Computed values

## amorphous InGaZnO4 of low density (5.53 g/cm³), O atom (bonded to 1 In, 1 Ga and 1 Zn; 2.70 Å from the defect) at an O vacancy (charge +2; the missing O was bonded to 2 In, 1 Ga and 1 Zn; nearest metals Ga at 2.2 Å, In at 2.3 Å, In at 2.6 Å, Zn at 3.7 Å and Zn at 3.7 Å)
r²SCAN results
remark: not checked against measurements; a learned potential made the glass; includes a lasting rearrangement of the glass; without the cell's charged background, about 0.2 eV higher per unit of positive charge; with the core hole its sign may differ
O 1s binding energy shift without final-state effects, relative to the O average in the defect-free film: 0.48 eV
defect-induced initial-state shift in the O 1s binding energy of the same atom: 0.69 eV